With the learned potential PET-MAD, at its own relaxed structure and not DFT's, we obtain for YAg2Hg4 in I4/mmm an atomic volume predicted by a machine-learning interatomic potential of 21.52 Å3/atom, an E_f (MLIP) of -0.165 eV atom⁻¹ and an energy relative to competing phases (MLIP) of 75 meV per atom.
With the learned potential PET-MAD, at its own relaxed structure and not DFT's, we obtain for Na₂GaAlSi₂ in P-6m2, No. 187 an atomic volume predicted by a machine-learning interatomic potential of 22.65 Å3/atom, an E_f (MLIP) of -0.106 eV atom⁻¹ and an energy relative to competing phases (MLIP) of 30 meV per atom.